r2SCAN+rVV10, for the best-conducting or the mean polarisation run on InSb7Sn4 (P3m1) (remark: above a zero of ε1 at 0.47 eV that is too damped to count) finished: ħω_p of the lowest plasmon (most conductive polarisation or polarisation average) = 14.24 eV
r2SCAN, for the best-conducting or the mean polarisation run on Ba3AgBi4O12 (I4/mmm) finished: ħω_p of the lowest plasmon (most conductive polarisation or polarisation average) = 1.62 eV
r2SCAN, for the best-conducting or the mean polarisation run on CdI2-type IrTe2 (remark: above a zero of ε1 at 1.87 eV that is too damped to count) finished: ħω_p of the lowest plasmon (most conductive polarisation or polarisation average) = 8.72 eV
r2SCAN, for the best-conducting or the mean polarisation run on HgLi3 (Pm-3m) finished: ħω_p of the lowest plasmon (most conductive polarisation or polarisation average) = 4.50 eV
r2SCAN+rVV10, for the best-conducting or the mean polarisation run on K2Cu3Se3 (P4/nmm) finished: ħω_p of the lowest plasmon (most conductive polarisation or polarisation average) = 1.20 eV
r2SCAN, for the best-conducting or the mean polarisation run on Ga4InMg2 (Imm2) finished: ħω_p of the lowest plasmon (most conductive polarisation or polarisation average) = 13.08 eV
r2SCAN, for the best-conducting or the mean polarisation run on N8YZr6 (Fm-3m) (remark: above a zero of ε1 at 1.68 eV that is too damped to count) finished: ħω_p of the lowest plasmon (most conductive polarisation or polarisation average) = 14.56 eV
r2SCAN, for the best-conducting or the mean polarisation run on Hf7N16Sc8Zn (R-3m) finished: ħω_p of the lowest plasmon (most conductive polarisation or polarisation average) = 2.20 eV
r2SCAN, for the best-conducting or the mean polarisation run on Al5Zn (P63/mmc) finished: ħω_p of the lowest plasmon (most conductive polarisation or polarisation average) = 15.81 eV
r2SCAN, for the best-conducting or the mean polarisation run on B2 HfPt (Pm-3m) finished: ħω_p of the lowest plasmon (most conductive polarisation or polarisation average) = 2.82 eV
r2SCAN+rVV10, for the best-conducting or the mean polarisation run on Cu4Se3S (P63/mmc), wavelength: 1064, thickness: 10 finished: ħω_p of the lowest plasmon (most conductive polarisation or polarisation average) = 1.61 eV
r2SCAN, for the best-conducting or the mean polarisation run on Ca4N9Ta3Ti2 (P2/m) (remark: above a zero of ε1 at 1.85 eV that is too damped to count) finished: ħω_p of the lowest plasmon (most conductive polarisation or polarisation average) = 14.13 eV